Calculated properties

| compound | symmetry | system | method | volume [Å³ per atom] |
|---|---|---|---|---|
| 1T-HfS2 | P-3m1 | +1.5% biaxial strain in the (0001) plane | r2SCAN+rVV10 | 22.8 |
| BaNiZnF₆ | P312, No. 149 | - | HSE06 | 15.5 |
| LaPdAg2 | R3m | - | r2SCAN | 22.5 |
| La₂SbTe | P4/mmm, No. 123 | - | PET-OMat-S (machine-learned potential) | 34.5 |